Within DD-PBE0 on HSE06 geometries, Mo on Hf's site in monoclinic HfO2 in P21/c (charge 0, spin 1, about C1 symmetry, nucleus: Hf with 7 O at 2.04 to 2.25 Å, 3.41 Å from the atom with the most spin) (remark: hardly checked against measurements for such a metal; the isotropic part lacks core polarization) is found to have an isotropic ¹⁷⁷Hf hyperfine coupling a of 7.88 MHz and an axial ¹⁷⁷Hf hyperfine coupling b (A∥ = a + 2b) of 0.33 MHz.
Within r2SCAN on HSE06 geometries, an Al substitutional on Zr paired with the O vacancy in ordered Hf0.5Zr0.5O2 in Pc, No. 7 (polar orthorhombic phase, Hf and Zr in alternate (001) planes, charge +2, spin 1/2, on the O site with 2 Hf and 2 Zr at a mean 2.19 Å, about C1 symmetry, nucleus: Hf with 6 O at 2.00 to 2.21 Å, 3.26 Å from the atom with the most spin) (remark: the isotropic part lacks core polarization) is found to have an isotropic ¹⁷⁷Hf hyperfine coupling a of -4.07 MHz and an axial ¹⁷⁷Hf hyperfine coupling b (A∥ = a + 2b) of -0.18 MHz.
A vacancy of O in HfSiO4 in I41/amd (charge -3, spin 1/2, about Cs symmetry, nucleus: Hf with 8 O at 2.09 to 2.38 Å, 5.79 Å from the atom with the most spin) was studied in PBEsol on HSE06 geometries (remark: hardly checked against measurements for such a metal; the state is in doubt; the orbital term is left out, and may be large; the isotropic part lacks core polarization), where its isotropic ¹⁷⁷Hf hyperfine coupling a equals -5.97 MHz and its axial ¹⁷⁷Hf hyperfine coupling b (A∥ = a + 2b) equals -0.70 MHz.